Simulation summary

amorphous Ga2O3, O atom (bonded to 3 Ga; 3.62 Å from the defect) at an O vacancy holding one H (charge -1; as H on metal; the missing O was bonded to 3 Ga; nearest metals Ga at 1.7 Å, Ga at 1.9 Å, Ga at 2.1 Å, Ga at 3.1 Å and Ga at 3.3 Å) / LAK on r2SCAN geometries (remark: such values missed their lab check; a learned potential made the glass; metals trap two of the electrons; includes a lasting rearrangement of the glass) / nuclear quadrupole coupling constant C_Q of ¹⁷O: 5.35 MHz
amorphous indium zinc oxide with an atomic In:Zn ratio of 1:2, O atom (bonded to 1 In and 3 Zn; 3.12 Å from the defect) at an O vacancy (charge +2; the missing O was bonded to 2 In and 2 Zn; nearest metals Zn at 2.2 Å, In at 2.5 Å, In at 2.6 Å, Zn at 2.7 Å and Zn at 3.1 Å) / LAK on r2SCAN geometries (remark: such values missed their lab check; a learned potential made the glass) / nuclear quadrupole coupling constant C_Q of ¹⁷O: 2.05 MHz
amorphous In-Ga-Zn oxide (In:Ga:Zn = 5:1:6), O atom (bonded to 1 In and 3 Zn; 2.84 Å from the defect) at an O vacancy holding two H (charge 0; as two H on metals; the missing O was bonded to 4 Zn; nearest metals Zn at 1.9 Å, Zn at 1.9 Å, Zn at 1.9 Å, Zn at 2.2 Å and Ga at 3.5 Å) / LAK on r2SCAN geometries (remark: such values missed their lab check; a learned potential made the glass) / nuclear quadrupole coupling constant C_Q of ¹⁷O: 1.95 MHz
amorphous Ga-Zn oxide (Ga:Zn = 2:1), O atom (bonded to 2 Ga and 1 Zn; 3.24 Å from the defect) at an O vacancy (charge 0; the missing O was bonded to 2 Ga and 1 Zn; nearest metals Ga at 1.4 Å, Ga at 1.5 Å, Zn at 2.1 Å, Zn at 3.1 Å and Ga at 3.1 Å) / LAK on r2SCAN geometries (remark: such values missed their lab check; a learned potential made the glass) / nuclear quadrupole coupling constant C_Q of ¹⁷O: 4.85 MHz